Simulation summary

[ωB97M-V/SMD//B3LYP-D4 with no outer waters] [Co(C4H5O6)(H2O)4]²⁺ dissolved in water, octahedral, singlet, ligand bound by 1 alcohol OH and 1 carboxyl O, protonated at alcohol O, carboxyl O and coordinated alcohol O; ligand, in any protonation state: L-tartrate: energy of the highest occupied molecular orbital = -10.818 eV, LUMO energy (may be a diffuse state) = -1.260 eV, solvation energy from a continuum solvent model = -1052.1 kJ mol⁻¹, magnitude of the dipole moment with the center of mass as origin = 21.66 D
[ωB97M-V/SMD//B3LYP-D4 with no outer waters] [Ce(NO3)(H2O)7]²⁺ dissolved in water, capped square antiprismatic, doublet, ligand bound by 2 O; ligand, in any protonation state: nitrate: energy of the highest occupied molecular orbital = -9.298 eV, LUMO energy (may be a diffuse state) = 0.230 eV, solvation energy from a continuum solvent model = -1055.0 kJ mol⁻¹, magnitude of the dipole moment with the center of mass as origin = 25.07 D
[ωB97M-V/SMD//B3LYP-D4 with no outer waters] [CrO2(C6H7O7)(OH)](aq), tetrahedral, singlet, ligand bound by 1 alcohol O, protonated at carboxyl O ×3; ligand, in any protonation state: citrate: energy of the highest occupied molecular orbital = -10.552 eV, LUMO energy (may be a diffuse state) = -1.639 eV, solvation energy from a continuum solvent model = -122.2 kJ mol⁻¹, molecular dipole moment = 6.53 D
[ωB97M-V/SMD//B3LYP-D4 with no outer waters] [As(H3SiO4)2(OH)](aq), trigonal pyramidal, singlet, ligand bound by 2 O, protonated at O ×6; ligand, in any protonation state: silicate: energy of the highest occupied molecular orbital = -10.367 eV, LUMO energy (may be a diffuse state) = 0.609 eV, solvation energy from a continuum solvent model = -147.3 kJ mol⁻¹, molecular dipole moment = 10.76 D
[ωB97M-V/SMD//B3LYP-D4 with no outer waters] [Y(SO4)(OH)(H2O)6](aq), dodecahedral, singlet, ligand bound by 1 sulfuryl O; ligand, in any protonation state: sulfate: energy of the highest occupied molecular orbital = -9.863 eV, LUMO energy (may be a diffuse state) = 0.480 eV, solvation energy from a continuum solvent model = -337.1 kJ mol⁻¹, molecular dipole moment = 21.52 D
[ωB97M-V/SMD//B3LYP-D4 with no outer waters] [Ag(C2H8N2)2]⁺ cation in water, roughly tetrahedral, singlet, ligand bound by 4 amine N; ligand, in any protonation state: ethylenediamine: energy of the highest occupied molecular orbital = -8.689 eV, LUMO energy (may be a diffuse state) = 0.925 eV, solvation energy from a continuum solvent model = -189.7 kJ mol⁻¹, magnitude of the dipole moment with the center of mass as origin = 0.09 D
[ωB97M-V/SMD//B3LYP-D4 with no outer waters] aqueous [Ir(C5H7O2)(H2O)4]²⁺, octahedral, singlet, ligand bound by 2 carbonyl O; ligand, in any protonation state: acetylacetonate: energy of the highest occupied molecular orbital = -9.182 eV, LUMO energy (may be a diffuse state) = 0.275 eV, solvation energy from a continuum solvent model = -855.8 kJ mol⁻¹, magnitude of the dipole moment with the center of mass as origin = 4.30 D
[ωB97M-V/SMD//B3LYP-D4 with no outer waters] [Ba(C2H3O2)(OH)(H2O)4](aq), roughly capped trigonal prismatic, singlet, ligand bound by 2 carboxyl O; ligand, in any protonation state: acetate: energy of the highest occupied molecular orbital = -10.031 eV, LUMO energy (may be a diffuse state) = 0.338 eV, solvation energy from a continuum solvent model = -167.9 kJ mol⁻¹, molecular dipole moment = 13.77 D